{"compound": "WTc2Ru5", "space_group": "Amm2, #38", "system": "neutral vacancy on the W sublattice (V(W)), W-rich conditions", "method": "r²SCAN", "E_f [eV]": 3.31}
{"compound": "HfSiO4", "space_group": "I41/amd", "system": "neutral Hf vacancy, Hf-rich", "method": "r²SCAN", "E_f [eV]": 20.23}
{"compound": "L12 ScIn3", "system": "neutral vacancy on the Sc sublattice (V(Sc)), Sc-rich conditions", "method": "r²SCAN", "E_f [eV]": 1.53}
{"compound": "In2BiSe", "space_group": "I41/amd", "system": "neutral Se vacancy, Se-rich", "method": "r²SCAN+rVV10", "E_f [eV]": 1.91}